Computed values

amorphous In-Ga-Zn oxide (In:Ga:Zn = 3:1:1), O atom (bonded to 2 In and 1 Zn at 1.88 to 2.09 Å), defect-free, quenched sample 2 | LAK on r²SCAN geometries (remark: such values missed their lab check; a learned potential made the glass) | nuclear quadrupole coupling constant C_Q of ¹⁷O 5.05 MHz